Calculated properties

Y2C electride [#166], (0001) plane strained biaxially by +0.8% / HSE12s / density of states within about 0.2 eV of the Fermi level: 0.623 states/eV per atom / mean Fermi velocity: 2.185 10⁵ m/s / energy relative to the unstrained cell: 1.817 meV/atom / mean in-plane stress, positive in tension: 1.595 GPa
ordered CsK0.5Rb0.5AuP [#6] / DFT-PBEsol / hole mass (harmonic mean over directions): 1.192 m_e / shear modulus (Hill average): 8.18 GPa / Young's modulus (Hill average): 21.73 GPa / highest zone-centre vibration of the computed cell: 308.3 cm⁻¹ / energy of mixing from CsRbAuP and CsKAuP in the P21/m structure: 1.047 meV/atom / Poisson's ratio (Hill average): 0.327
MgHg3RhNi [#12], at a pressure of 4 GPa / DFT-r2SCAN / density of states within about 0.2 eV of the Fermi level: 0.407 states/eV per atom
LuWO4 [P2/c] / BEEF-vdW / volume: 12.4 Å³ per atom
PbMgSSe [#12] / DFT (LDA) / formation energy: -0.92 eV per atom
Pt2Ge2TeS [P21], at 20 GPa / vdW-DF3-opt2 / computed band gap: 0.52 eV
ordered Mg0.25Cd0.75S0.75Se0.25 [#156] / HSE03 / computed band gap: 1.82 eV
TiNbGe2Si2 [C2] / DFT (LDA) / density of states within about 0.2 eV of the Fermi level: 0.306 states/eV per atom